{"compound": "coesite (SiO2)", "method": "N12", "directionally averaged hole effective mass (harmonic mean) [m₀]": 4.349}
{"compound": "C9H4ClN3S2", "space_group": "P21/c", "method": "HSE06+D3", "calculated band gap [eV]": 2.3}
{"compound": "W5Mo4", "space_group": "P-3m1", "method": "PET-OMAD-S (machine-learned potential)", "K0 [GPa]": 281}
{"compound": "NiGeS3", "space_group": "P-31m", "method": "HSE06 hybrid DFT", "spin polarisation of the electronic states near the Fermi level [%]": 99.83, "largest single-site spin moment (m_max) [Bohr magnetons]": 1.262}
{"compound": "Ni2PtCoSi5", "space_group": "Imm2", "system": "(001) plane strained biaxially by +4.5%", "method": "r2SCAN meta-GGA", "mean atomic volume [Å^3/atom]": 14}
{"compound": "ZnMg4Se5", "space_group": "R-3m", "method": "vdW-DF", "mean atomic volume [Å^3/atom]": 22}
{"compound": "In2MoWN6", "space_group": "R3", "method": "HSE06 hybrid DFT", "electron effective mass m* [m₀]": 0.86}
{"compound": "H-type La2Si2O7", "space_group": "P-1", "system": "-1.6% uniaxial strain along [010]", "method": "r2SCAN meta-GGA", "calculated band gap [eV]": 5.4}
{"compound": "RePt2SSe5", "space_group": "P3m1", "method": "HSE06 hybrid DFT", "remark": "doubtful: it includes the strain energy of another functional's geometry", "formation energy per atom [eV per atom]": -0.3}
{"compound": "stannite Cu2ZnGeS4", "space_group": "I-42m", "system": "+2% uniaxial strain along [001]", "method": "GGA-PBEsol", "electron effective mass m* [m₀]": 0.10}
{"compound": "MoAu5", "space_group": "P-62m", "system": "-1% biaxial strain in the (0001) plane", "method": "r2SCAN meta-GGA", "net spin moment [μ_B/atom]": 0.2}
{"compound": "Cu10PtNi5", "space_group": "Cmmm", "method": "MACE-MPA-0 (machine-learned potential)", "wavenumber of the lowest-lying optical phonon at the Brillouin zone centre (negative if imaginary) [1/cm]": 91.98}